When an O atom (bonded to 1 In and 3 Zn; 2.76 Å from the defect) at interstitial H (charge -1; as H on metal; nearest metals Zn at 1.6 Å, Zn at 1.8 Å, In at 2.9 Å, Zn at 3.0 Å and In at 3.3 Å) in amorphous In-Ga-Zn-O (In:Ga:Zn = 1:1:4) is calculated with r2SCAN (remark: not checked against measurements; a learned potential made the glass; usually not the lowest form at this charge; without the cell's charged background, about 0.2 eV higher per unit of positive charge; with the core hole its sign may differ), the O 1s binding energy shift in the initial-state approximation, relative to the O mean in the pristine film is 0.18 eV and the ΔE_B(O 1s, initial state) with respect to the same site in the defect-free cell is -0.10 eV.
We ran rev-vdW-DF2//r2SCAN+rVV10 on the reaction O-AlMe(OiPr)* + H → O-Al(OiPr)* + CH4 (ligand's removal by a hydrogen atom; following O-H* + AlMe2(OiPr) → O-AlMe(OiPr)* + CH4; the grafted Al is bonded to one O and one OH of the surface) on low-cristobalite SiO2(101) with 4.9 single silanol groups per square nanometre (periodic surface cell, 1.63 nm²) (remark: not checked against measurements) and found that its adsorption energy prior to reaction, negative for binding is -0.05 eV, its energy of reaction between isolated reactants and isolated products is -1.03 eV, its ΔE_rxn from the separated reactants to the adsorbed products, prior to desorption is -1.23 eV and its energy required to desorb the gaseous product is 0.21 eV.
We ran B2GP-PLYP-D3(BJ)//ωB97X-D3(BJ) on gaseous TiCpH2 (name: (cyclopentadienyl)dihydridotitanium) (remark: not checked against measurements) and found that its IP_vert is 7.36 eV, its AIE (cation rearranges) is 6.34 eV, its vertical electron affinity is 0.53 eV, its adiabatic electron affinity is 0.81 eV and its first VDE of the corresponding monoanion is 0.97 eV.
When an O vacancy with added 2 H near the interface of amorphous SiO2 on amorphous InGaZnO4 (0.8 Å into the amorphous InGaZnO4 from interface 1) is calculated with HSE06 (remark: one site in one model; one charge is only metastable; the passivant doesn't stay bonded at the defect; includes a wider rearrangement of the stack; an unsure charge correction; its depth differs with its charge; this method missed its lab check), the +4/+3 trap level above the valence band edge of amorphous InGaZnO4 is 4.49 eV and the +4/+2 trap level above the valence band edge of amorphous InGaZnO4 is 2.71 eV.
We ran r2SCAN+rVV10 on rev-vdW-DF2 geometries on an ordered monolayer of the phosphonic acid C8H19O3P (R-PO(OH)2 → RPO3H* + H*, R = octyl, H* on a surface anion) on bare wurtzite ZnO(10-10) (2.98 molecules per nm², 1 per cell) (remark: this kind of calculation missed its lab check; such changes were mostly too negative) and found that its coating-induced vacuum level shift without band bending is -0.52 eV.
When a single Ru adatom on monolayer h-BN (unreacted with the surface) is calculated with rev-vdW-DF2 (remark: the same calculation in r2SCAN+rVV10 missed its lab check), the energy released on adsorbing a free atom from vacuum (positive if exothermic) is 1.19 eV.
When the reaction HfCp(NMe2)3 → C11H22HfN3* + H* (by C-H scission; HfCp(NMe2)3 = (cyclopentadienyl)tris(dimethylamido)hafnium) at a full inhibitor layer of acetylacetone (enol) (bound by Hacac → C5H7O2* + ½ H2; 2.7 per nm²) on clean Cu(111) surface (lateral cell area 1.48 nm², under 10 Pa of gas) is calculated with transition-state theory on rev-vdW-DF2//r2SCAN+rVV10 (remark: not checked against measurements; a product has no bond to the surface, and might desorb; the inhibitors move aside, over an unknown barrier; with estimated vibrations), the log10 of the reverse rate constant in s⁻¹ at 250 °C is 9.3.
We ran HSE06 on r2SCAN geometries on a Zn atom (bonded to 4 O; 3.02 Å from the defect) at an O vacancy holding one H (charge +1; as H on metal; the missing O was bonded to 2 In and 2 Zn; nearest metals Zn at 1.9 Å, In at 2.1 Å, In at 2.5 Å, Zn at 3.0 Å and Ga at 3.4 Å) in amorphous In-Ga-Zn-O (In:Ga:Zn = 1:1:2) (remark: such values missed their lab check; a learned potential made the glass) and found that its ⁶⁷Zn NQCC (C_Q) is 33.0 MHz.
We ran transition-state theory on r2SCAN-D4//PBE0-D3(BJ) on the gas-phase reaction IrCl(CO)2 + H2 → IrH(CO)2 + HCl (remark: not checked against measurements; the saddle lies below the separated products; oxidative addition wasn't searched) and found that its decadic logarithm of the rate per molecule (s⁻¹) at T = 200 °C with 100 Pa of the co-reactant is -4.0, its decadic logarithm of the rate per molecule (s⁻¹) at T = 300 °C with 100 Pa of the co-reactant is -1.8 and its decadic logarithm of the rate per molecule (s⁻¹) at T = 400 °C with 100 Pa of the co-reactant is -0.3.
We ran harmonic transition-state theory on optB88-vdW//rev-vdW-DF2 on the reaction Al(C2H5)3Br* → Al(C2H5)3* + Br* on Al-terminated γ-TiAl(110) (remark: the same calculation in rev-vdW-DF2 missed its lab check on barriers) and found that its base-10 logarithm of the forward reaction rate constant in s⁻¹ at 200 °C is 8.5, its base-10 logarithm of the forward reaction rate constant in s⁻¹ at 300 °C is 9.3, its base-10 logarithm of the forward reaction rate constant in s⁻¹ at 400 °C is 9.9 and its log10 of the reverse rate constant in s⁻¹ at 300 °C, per site at unit coverages is 10.4.
When gaseous ZrF4(AsH3)⁺ (doublet, in loosely held pieces, cation of: (arsine)tetrafluorozirconium) is calculated with ωB97X-D3(BJ), the distance between the closest pair of zirconium and fluorine atoms is 1.878 angstrom and the Zr–As interatomic distance is 4.422 angstrom.
We ran DLPNO-CCSD(T)/CBS//B3LYP-D4 plus ωB97M-V/SMD solvation on the aqueous cleavage of the Si-H bond of Si(BH3⁻)(SiH3)(OH)-H (a cluster model of silicon with boron) by OH⁻ (1 M etchant, 3 more waters treated explicitly, associative channel) (remark: this method missed its lab check; continuum solvation is poor at so high a charge) and found that its product-complex free energy at 25 °C, referenced to the free reactants is -60.7 kJ mol⁻¹.